Calculated properties

formula & symmetry & case & method & Γ$_{4ph}$/Γ$_{total}$ of heat-carrying phonons at 300 K (r2SCAN+U, BTE) [%] & phonon mean free path at 50% cumulative lattice thermal conductivity at 300 K (BTE, r2SCAN+U) [nm] \\
\hline
trigonal Bi$_3$Ni$_2$TaO$_9$ & P3c1, No. 158 & temperature: 300 & r²SCAN+U & 20.5 & 16.5 \\